Simulation summary

When orthorhombic La$_2$Ru in Pnma, no. 62 is calculated with r2SCAN meta-GGA, the ρλ along the worst axis is 28.7 ×10⁻¹⁶ Ω m².
When monoclinic Ga$_5$Sn$_2$ in C2/m, no. 12 is calculated with r2SCAN meta-GGA, the ρλ along the worst axis is 23.9 ×10⁻¹⁶ Ω m².
We ran r2SCAN meta-GGA on tetragonal Sr$_2$PdPt$_3$Ge$_4$ in P-4m2, no. 115 and found that its ρλ along the worst axis is 48.2 ×10⁻¹⁶ Ω m².
We ran r2SCAN meta-GGA on orthorhombic La$_3$Fe$_2$Cu$_2$Si$_4$ in Immm, no. 71 and found that its ρλ along the worst axis is 54.2 ×10⁻¹⁶ Ω m².
We ran r2SCAN meta-GGA on rhombohedral La$_3$YAl$_8$ in R3m, no. 160 and found that its ρλ along the worst axis is 21.2 ×10⁻¹⁶ Ω m².
We ran r2SCAN meta-GGA on Er2Re3Si5 in P4/mnc and found that its ρλ along the worst axis is 74.4 ×10⁻¹⁶ Ω m².
When triclinic Ni$_{13}$As$_2$ in P-1, no. 2 is calculated with r2SCAN meta-GGA, the ρλ along the worst axis is 15.8 ×10⁻¹⁶ Ω m² and the spin polarization of the current is 53 %.
We ran r2SCAN meta-GGA on HoNiSn in P-62m and found that its ρλ along the worst axis is 37.6 ×10⁻¹⁶ Ω m².
When CaAg4Al8Si in P4mm is calculated with r2SCAN meta-GGA, the ρλ along the worst axis is 39.7 ×10⁻¹⁶ Ω m².
When orthorhombic Mg$_6$Ag$_2$Ga in Immm, no. 71 is calculated with r2SCAN meta-GGA, the ρλ along the worst axis is 19.6 ×10⁻¹⁶ Ω m².
When Y5In4Al in P4/mmm is calculated with r2SCAN meta-GGA, the ρλ along the worst axis is 37.9 ×10⁻¹⁶ Ω m².
When hexagonal Y$_2$Ni$_3$Ga in P6$_3$/mmc, no. 194 is calculated with r2SCAN meta-GGA, the ρλ along the worst axis is 22.4 ×10⁻¹⁶ Ω m².
When rhombohedral RaHfAs$_2$ in R-3m, no. 166 is calculated with r2SCAN+rVV10, the ρλ along the worst axis is 84.8 ×10⁻¹⁶ Ω m².
We ran r2SCAN meta-GGA on monoclinic Hf$_2$Ta$_4$Ge$_3$C$_3$ in C2/c, no. 15 and found that its ρλ along the worst axis is 30.1 ×10⁻¹⁶ Ω m².
We ran r2SCAN meta-GGA on monoclinic Ba$_5$IrAg$_2$ in C2/c, no. 15 and found that its ρλ along the worst axis is 81.5 ×10⁻¹⁶ Ω m².
When HfNbSnC in P63mc is calculated with r2SCAN meta-GGA, the ρλ along the worst axis is 34.2 ×10⁻¹⁶ Ω m².
We ran r2SCAN meta-GGA on rhombohedral Ti$_6$InC in R-3, no. 148 and found that its ρλ along the worst axis is 28.3 ×10⁻¹⁶ Ω m² and its spin polarization of the current is 18 %.
We ran r2SCAN+rVV10 on YbSe4Br6 in P-1 and found that its ρλ along the worst axis is 503 ×10⁻¹⁶ Ω m² and its spin polarization of the current is 100 %.
We ran r2SCAN meta-GGA on HfRu4Zn2Ge in P4/mmm and found that its ρλ along the worst axis is 11.2 ×10⁻¹⁶ Ω m² and its spin polarization of the current is 2 %.
We ran r2SCAN meta-GGA on tetragonal Y$_3$ScGa$_{12}$ in P4/mmm, no. 123 and found that its ρλ along the worst axis is 10.9 ×10⁻¹⁶ Ω m².
We ran r2SCAN meta-GGA on TaNb9 in P4/mmm and found that its ρλ along the worst axis is 5.67 ×10⁻¹⁶ Ω m².
When tetragonal TiGeTe in P4/nmm, no. 129 is calculated with r2SCAN+rVV10, the ρλ along the worst axis is 145 ×10⁻¹⁶ Ω m².
We ran r2SCAN meta-GGA on MgAg2Ge in P4/mmm and found that its ρλ along the worst axis is 10.7 ×10⁻¹⁶ Ω m².
We ran r2SCAN meta-GGA on Ti4TaGe3 in I4/mcm and found that its ρλ along the worst axis is 32.0 ×10⁻¹⁶ Ω m².